Task: estimate the r²SCAN result for the (110) face of SnRuSc2 (No. 123) (film thickness 6.8 Å) (remark: doubtful).
Answer: density of states within about 0.2 eV of the Fermi energy 0.688 states/eV per atom

Task: estimate the HSE result for a (110) slab of Rh8Ti (t_film ≈ 11 Å, surface ∥ parent {100}_cubic).
Answer: density of states within about 0.2 eV of the Fermi energy 0.858 states/eV per atom

Q: What does r²SCAN give for PdEuP (No. 194)?
A: The density of states within about 0.2 eV of the Fermi energy is 1.478 states/eV per atom, the spin polarization near E_F is 85.40 % and the largest local magnetic moment (spin contribution) is 6.705 Bohr magnetons.

Task: estimate the HSEsol result for the (11-20) face of GaZnTi (No. 187) (film thickness 12.5 Å).
Answer: density of states within about 0.2 eV of the Fermi energy 0.390 states/eV per atom

Q: What does optB88-vdW give for the (11-20) face of Sn2CdAs2 (No. 166) (film thickness 4.0 Å)?
A: The density of states within about 0.2 eV of the Fermi energy is 0.458 states/eV per atom.

Q: What does r²SCAN give for the (100) face of Rh9Sc2La (No. 12) (film thickness 12.6 Å)?
A: The density of states within about 0.2 eV of the Fermi energy is 0.918 states/eV per atom.

Q: What does GGA-PBEsol give for MoWTa (No. 107)?
A: The density of states within about 0.2 eV of the Fermi energy is 0.387 states/eV per atom and the mean Fermi speed is 8.085 10⁵ m/s.

Q: What does r²SCAN+SOC give for WVNbTa (No. 216)?
A: The density of states within about 0.2 eV of the Fermi energy is 1.249 states/eV per atom and the mean Fermi speed is 4.966 10⁵ m/s.